Computed values

Within DFT-r2SCAN, SrNpTaO6 (P-31c) is found to have a net moment of 0.2 μB/atom.

Within r²SCAN+U+rVV10, RbLiCoI4 (P21/m) is found to have a net moment of 0.0 μB/atom.

Within r²SCAN+rVV10, Cs2OsI2Cl4 (I4/mmm) is found to have a net moment of 0.0 μB/atom.

Ru2Sb2O7 (Fd-3m) was studied in DFT-r2SCAN, where its net moment equals 0.0 μB/atom.

Within DFT-r2SCAN, Gd2MgO2Se2 (P42/nmc) is found to have a net moment of 0.0 μB/atom.

Within r²SCAN+U, Li2UBr6 (C2/m) is found to have a net moment of 0.2 μB/atom.

Within DFT-r2SCAN, CoPd4Pt4 (I4/mmm) is found to have a net moment of 0.6 μB/atom.

Within DFT-r2SCAN, Sc7Ge2Te2 (Imm2) is found to have a net moment of 0.0 μB/atom.

Co2GeAs (P21/c) was studied in DFT-r2SCAN, where its net moment equals 0.0 μB/atom.

La6Au2S (P21/c) was studied in DFT-r2SCAN, where its net moment equals 0.2 μB/atom.

Li2MgPuS4 (P2/m) was studied in DFT-r2SCAN, where its net moment equals 0.0 μB/atom.

BaMnBr4 (I41/amd) was studied in r²SCAN+U+rVV10, where its net moment equals 0.0 μB/atom.